Calculated properties

TASK on r²SCAN geometries predicts that AlN (P63mc) with C on 6.25% of the Al sites (3.0×10²¹ cm⁻³) (periodic array of neutral dopants, at the undoped r2SCAN lattice, site symmetry m, no spin-orbit coupling) (remark: not checked against measurements; one dopant per cell can't show mixed charge states) has a number of free charge carriers in the host bands per impurity atom of 0.00.
LAK on r²SCAN geometries gives a Zn atom (bonded to 4 O; to 5 O without the defect; 2.45 Å from the defect) at an O vacancy holding two H (charge +2; as one H on metal and a hydroxyl; the missing O was bonded to 3 In and 1 Zn; nearest metals In at 2.1 Å, In at 2.1 Å, Zn at 2.5 Å, In at 2.6 Å and Zn at 3.2 Å) in amorphous In-Ga-Zn-O (In:Ga:Zn = 2:1:3) (remark: such values missed their lab check; a learned potential made the glass) a C_Q (e²qQ/h) of ⁶⁷Zn of 19.4 MHz.
PBEsol on HSE06 geometries gives Au on Si's site next to interstitial Fe in diamond cubic Si (space group Fd-3m) (charge +1, spin 1, about Cs symmetry, nucleus: Si with 3 Si at 2.34 to 2.35 Å, 1 Au at 2.48 Å and 1 Fe at 2.85 Å, 2.85 Å from the atom with the most spin) (remark: another electronic state than HSE06's; may be spin-contaminated) a spin density integrated over the atom's Voronoi cell of -0.089 electrons.
rev-vdW-DF2 predicts that the reaction Hf(N(CH3)2)Cp(NH)* + H* → HfCp(NH)* + HN(CH3)2* on Hf/N-terminated HfN(100) (remark: this method missed its lab check; a lower minimum lies just before the saddle) has an activation barrier from reactants adsorbed at infinite separation of 1.96 eV.
PBEsol predicts that the band of the rock of CH3 bonded to N (mixed with the antisymmetric deformation of CH3 bonded to N; the highest in wavenumber of 3 such; 3 modes per cell) at the reacting site after the step O-H* + HfCp(NMe2)3 → O-Hf(NMe2)3* + CpH on (101) surface of α-cristobalite SiO₂ with 4.9 Q³ silanols/nm² (1.6 nm² cell) (remark: not checked against measurements; the product may have lower forms) has an infrared band strength per cell for out-of-plane polarisation of 20 km/mol.
LAK on r²SCAN geometries predicts that an O atom (bonded to 3 In and 1 Ga; 3.55 Å from the defect) at interstitial H (charge -1; as a hydroxyl; nearest metals In at 2.6 Å, Zn at 2.6 Å, In at 2.7 Å, Ga at 2.8 Å and Ga at 3.0 Å) in amorphous In-Ga-Zn-O (In:Ga:Zn = 3:2:1) (remark: such values missed their lab check; a learned potential made the glass; it may ionize in a larger cell; metals trap two of the electrons, and in HSE06 such forms are almost never as stable as charge +1) has an oxygen-17 quadrupolar coupling C_Q of -1.40 MHz.
r²SCAN+rVV10 gives a P-3m1 hexagonal La₂O₃ (0001) film, free-standing, 6 cation layers (indexed on a 3.9 × 3.9 × 6.1 Å cell, 2×2 cell, bare, doped with 1 Hf for La and 1 N for O per 53 Å² cell, dopants in the outermost cation layer) (remark: not checked against measurements; includes a lasting rearrangement of the host) a shortest Hf–N distance of 1.98 Å and an average change in bond vectors far from the dopants of 0.03 Å.
r²SCAN+rVV10 predicts that the (101̄0) surface of GaN, capped with one OH per top-layer Ga and one H per top-layer N, in which 6.1 OH per nm² have been replaced by F (0.99 nm² cell) has a mean net atomic charge (Bader) before modification, surface Ga that gains 1 added F neighbors of 1.75 e, a mean net atomic charge (Bader) after modification, surface Ga with 1 added F neighbors of 1.80 e, an initial mean bond distance to back-bonded N neighbors, intact bonds, for surface Ga that takes up 1 added F of 1.946 Å and a mean bond distance from surface Ga carrying 1 added F to its back-bonded N neighbours, intact bonds, after modification of 1.938 Å.